Task: estimate the DFT-r2SCAN result for LaAlSn in P-6m2.
Answer: formation energy -0.7 eV atom⁻¹

Task: estimate the DFT-r2SCAN result for NiPd3Al4 in P4/mmm.
Answer: formation energy -0.8 eV atom⁻¹